Formula & Method & Change in zero-point vibrational energy (ZPVE) upon adsorption [eV] & q_Bader(ads) [e] & ΔΦ upon adsorption (1 adsorbate per 1.0 nm²) [eV] & Highest harmonic vibrational frequency of the adsorbate [cm^-1] \\
\hline
C₂H₂* on Al-terminated NiAl(100) & rev-vdW-DF2 & 0.05 & -2.41 & 0.02 & 2970 \\